Simulation summary

Calculations on Y2RuNiZn in Imm2 with GGA-PBEsol yield a DOS near E_F (about ±0.2 eV) of 0.666 states/eV per atom, an isotropic shear modulus μ (Hill approximation) of 37.46 GPa, a polycrystalline Young's modulus (Hill) of 100.6 GPa, a ν_VRH of 0.342, a longitudinal sound speed in the polycrystalline material of 4.654 km/s and a polycrystalline shear wave velocity of 2.279 km/s. Calculations on trigonal Sc2O in P-3m1 with GGA-PBEsol yield a DOS near E_F (about ±0.2 eV) of 0.872 states/eV per atom, a mean Fermi speed of 2.530 10⁵ m/s, a polarization-averaged intraband plasma energy of 3.209 eV, an in-plane Drude plasma frequency of 3.281 eV, a c-axis unscreened plasma energy of 3.058 eV and a directionally averaged resistivity–mean free path product of 12.90 10⁻¹⁶ Ω m². Calculations on tetragonal AgLa2Y in I-4m2 with GGA-PBEsol (remark: doubtful: the average over energy may be far from the value at the Fermi level itself, and can even change the other way) yield a DOS near E_F (about ±0.2 eV) of 1.469 states/eV per atom. Calculations on tetragonal IrCo3Al4 in P4/mmm with mBEEF yield a DOS near E_F (about ±0.2 eV) of 0.419 states/eV per atom. With r²SCAN, we obtain for tetragonal Ta2Si3C4Ge in I-4m2 (-4.5% biaxial strain in the (110) plane) a DOS near E_F (about ±0.2 eV) of 0.509 states/eV per atom and a mean in-plane normal stress in the tension-positive convention of -9.772 GPa. With r²SCAN, we obtain for tetragonal MoFe2InN in P4/mmm a DOS near E_F (about ±0.2 eV) of 0.514 states/eV per atom, a spin polarization ratio near the Fermi energy of -84.69 % and a highest spin moment of any atom of 2.318 μB. Calculations on tetragonal NiAu4In in P4/mmm (on the lattice of NiAu4Ag) with r2SCAN+rVV10 yield a DOS near E_F (about ±0.2 eV) of 0.431 states/eV per atom. Calculations on CdAu2Sn in Pm (on the lattice of MgAu2Sn) with HSE12 yield a DOS near E_F (about ±0.2 eV) of 0.257 states/eV per atom and a mean Fermi speed of 10.84 10⁵ m/s. Calculations on 1T-TaS2 in P-3m1 (+1.2% uniaxial strain along [11-20]) with optB88-vdW yield a DOS near E_F (about ±0.2 eV) of 0.557 states/eV per atom, a mean Fermi speed of 4.842 10⁵ m/s, an energy relative to the unstrained structure of 1.466 meV atom⁻¹ and a uniaxial stress (+ tensile, − compressive) of 1.793 GPa. Calculations on Ti3B4 in Immm with LDA yield a DOS near E_F (about ±0.2 eV) of 0.358 states/eV per atom. Calculations on In2AuAlSb2P2 in P1 (on the lattice of In2GaAlSb2P2) with GGA-PBEsol yield a DOS near E_F (about ±0.2 eV) of 0.556 states/eV per atom. With vdW-DF3-opt1, we obtain for monoclinic ZrTiTe4 in P2/m (+3.6% shear strain between [010] and [100]) (remark: doubtful) a DOS near E_F (about ±0.2 eV) of 0.360 states/eV per atom. Calculations on tetragonal Sc4CuPd3 in P4/mmm with r²SCAN (remark: doubtful) yield a DOS near E_F (about ±0.2 eV) of 0.528 states/eV per atom. Calculations on Ti6PdPt in Pm-3 (+0.75% biaxial strain in the (110) plane) with HSE yield a DOS near E_F (about ±0.2 eV) of 0.824 states/eV per atom, an energy relative to the unstrained structure of 1.066 meV atom⁻¹ and a mean in-plane normal stress in the tension-positive convention of 1.385 GPa. With HSE, we obtain for tetragonal ZrMg2Ga in I4/mmm a DOS near E_F (about ±0.2 eV) of 0.675 states/eV per atom, a mean Fermi speed of 4.525 10⁵ m/s, a single-crystal elastic constant C11 of 94.83 GPa, a single-crystal elastic constant C12 of 97.37 GPa, a single-crystal elastic constant C13 of 32.48 GPa and a single-crystal elastic constant C33 of 104.7 GPa. With GGA-PBEsol, we obtain for TaRhCo in P63/mmc a DOS near E_F (about ±0.2 eV) of 0.925 states/eV per atom. With LDA, we obtain for cubic ZrIrAgIn in F-43m (on the lattice of ZrIrCuIn) a DOS near E_F (about ±0.2 eV) of 0.690 states/eV per atom and a mean Fermi speed of 3.818 10⁵ m/s. Calculations on trigonal TaSi2C3 in P3m1 with r²SCAN yield a DOS near E_F (about ±0.2 eV) of 0.346 states/eV per atom. Calculations on hexagonal HoCo3B2 in P6/mmm with GGA-PBEsol (remark: doubtful: the cells may be in different spin or electronic states, so their differences needn't come from the stated change) yield a DOS near E_F (about ±0.2 eV) of 1.558 states/eV per atom, a spin polarization ratio near the Fermi energy of -70.88 % and a highest spin moment of any atom of 3.747 μB. In experiments on HoCo3B2 (phase not stated), the ordered moment is 5.08 μB (for Ho, 4.5 K, neutron diffraction). Calculations on tetragonal LuTiSi in P4/nmm (on the lattice of LuTiGe) with HSE yield a DOS near E_F (about ±0.2 eV) of 0.643 states/eV per atom. Calculations on CaAgZnSi2 in I-4m2 (+1.5% biaxial strain in the (001) plane) with MS2 yield a DOS near E_F (about ±0.2 eV) of 0.207 states/eV per atom. With r²SCAN, we obtain for cubic Nb2WMo in Fm-3m a DOS near E_F (about ±0.2 eV) of 0.584 states/eV per atom, a mean Fermi speed of 8.079 10⁵ m/s, a polarization-averaged intraband plasma energy of 8.191 eV and a directionally averaged resistivity–mean free path product of 6.757 10⁻¹⁶ Ω m². With GGA-PBEsol, we obtain for MgNiCuSn in F-43m a DOS near E_F (about ±0.2 eV) of 0.293 states/eV per atom, a mean Fermi speed of 8.999 10⁵ m/s, an isotropic shear modulus μ (Hill approximation) of 42.34 GPa, a polycrystalline Young's modulus (Hill) of 112.8 GPa, a single-crystal elastic constant C11 of 134.6 GPa and a single-crystal elastic constant C12 of 100.2 GPa. With WC, we obtain for Ni3Sn in I4/mmm (-3% biaxial strain in the (110) plane, other dimensions held) a DOS near E_F (about ±0.2 eV) of 0.580 states/eV per atom and a mean Fermi speed of 4.362 10⁵ m/s.